First-principles data

monoclinic zirconia (space group P2₁/c), C–Si complex (C_{O}–Si_{Zr}), charge +3, spin 1/2, on the O site with 3 Zr at a mean 2.09 Å, about C1 symmetry, nucleus: Zr with 7 O at 2.05 to 2.46 Å, 3.21 Å from the atom with the most spin / PBEsol on HSE06 geometries (remark: the isotropic part lacks core polarization) / ⁹¹Zr anisotropic hyperfine coupling constant b (A∥ = a + 2b): -3.06 MHz
HfZrO4 (space group Pc), W on Hf's site, polar orthorhombic phase, Hf and Zr in alternate (001) planes, charge -1, spin 3/2, about C1 symmetry, nucleus: Zr with 7 O at 2.05 to 2.24 Å, 3.41 Å from the atom with the most spin / PBEsol on HSE06 geometries (remark: hardly checked against measurements for such a metal; the isotropic part lacks core polarization) / ⁹¹Zr anisotropic hyperfine coupling constant b (A∥ = a + 2b): 0.28 MHz